{"compound": "aluminum monoxide", "space_group": "Immm", "method": "PBEsol", "largest normal-mode wavenumber at the simulation cell's Brillouin-zone center [1/cm]": 697.0}
{"compound": "CoWF6", "space_group": "R-3", "method": "LDA", "remark": "doubtful: it relaxed to a cell whose proportions differ from the given one's by over 8%", "atomic volume [A^3/atom]": 11.3}
{"compound": "WMoCuAl9", "space_group": "P312", "method": "HSE06", "average DOS within approximately ±0.4 eV of the Fermi level [states/eV per atom]": 0.391}
{"compound": "Zr2MoRu", "space_group": "Fm-3m", "method": "PET-OMAD-S (machine-learned potential)", "remark": "without LO-TO splitting", "highest-frequency Γ mode without LO–TO splitting [1/cm]": 198}
{"compound": "In2Al2NP3", "space_group": "Pmm2", "system": "+3% [010] uniaxial strain, lateral dimensions fixed", "method": "PBEsol", "frequency of the lowest Γ-point optical mode (negative values denote imaginary frequencies) [1/cm]": 69.41}
{"compound": "Sr2TiNbO6", "space_group": "I4/m", "system": "+3% [110] uniaxial strain, lateral dimensions fixed", "method": "BLYP", "average DOS within approximately ±0.2 eV of the Fermi level [states/eV per atom]": 0.231}
{"compound": "AlB2-type BaGa2", "method": "SevenNet-0 (machine-learned potential)", "atomic volume [A^3/atom]": 29.7}
{"compound": "In2GeS", "space_group": "I-42d", "method": "PET-OMAD-S+D3(BJ) (machine-learned potential)", "atomic volume [A^3/atom]": 26.7}